DFT results

TASK predicts that an N dangling bond (backed by three Ga) with added F near the interface of Si3N4 on the polar faces of GaN (1.0 Å into the GaN from interface 2, the N face, (000-1), of GaN against Si3N4) (remark: one site in one model; shallow levels aren't counted; a lower structure may be missing; the passivant doesn't stay bonded at the defect; the defect moves or rebonds away from this site; a nearby site is lower; a lower state of another sort isn't counted; its depth differs with its charge) has a charge state with minimum formation energy at the GaN VBM of 0.00 e and a most stable defect charge when the Fermi energy is at the bottom of the GaN conduction band of -2 e.
TASK predicts that a Ga vacancy with added H near the interface of pseudomorphic Al0.25Ga0.75N on GaN(0001) (4.2 Å into the Al0.25Ga0.75N from interface 1, the Ga face, (0001), of GaN against Al0.25Ga0.75N) (remark: one site in one model; shallow levels aren't counted; a broken-symmetry spin state) has a charge state with minimum formation energy at the GaN VBM of 1 e and a most stable defect charge when the Fermi energy is at the bottom of the GaN conduction band of -2 e.
r2SCAN gives an N vacancy close to the SiO2/GaN interface for the two polar orientations of GaN (0.7 Å into the GaN from interface 2 (N-face (000-1) GaN against SiO2), site bonded to 3 Ga + 1 Si) (remark: one site in one model; shallow levels aren't counted; the defect moves or rebonds away from this site; includes a wider rearrangement of the stack) a charge state with minimum formation energy at the GaN VBM of 3 e and a most stable defect charge when the Fermi energy is at the bottom of the GaN conduction band of 1 e.
HISS predicts that an N vacancy near the interface of pseudomorphic Al0.5Ga0.5N on GaN(0001) (1.5 Å into the Al0.5Ga0.5N from interface 2, the N face, (000-1), of GaN against Al0.5Ga0.5N, at a site bonded to 2 Al + 2 Ga) (remark: one site in one model; shallow levels aren't counted) has a charge state with minimum formation energy at the GaN VBM of 3 e and a most stable defect charge when the Fermi energy is at the bottom of the GaN conduction band of -1 e.
HSE06 predicts that S on N's site with added H near the interface of Al2O3 on GaN(0001) (d = 4.1 Å into GaN, interface 1: Ga-polar GaN(0001)/Al2O3) (remark: one site in one model; shallow levels aren't counted; its depth differs with its charge) has a charge state with minimum formation energy at the GaN VBM of 2 e and a most stable defect charge when the Fermi energy is at the bottom of the GaN conduction band of 0.00 e.
r2SCAN gives a vacancy on the Ga site near the interface of Al2SiO5 and GaN (0001) (0.8 Å into the GaN from interface 1 (Ga-face (0001) GaN against Al2SiO5), site bonded to 3 N + 1 O) (remark: one site in one model; shallow levels aren't counted; the defect moves or rebonds away from this site; includes a wider rearrangement of the stack) a charge state with minimum formation energy at the GaN VBM of 3 e and a most stable defect charge when the Fermi energy is at the bottom of the GaN conduction band of -3 e.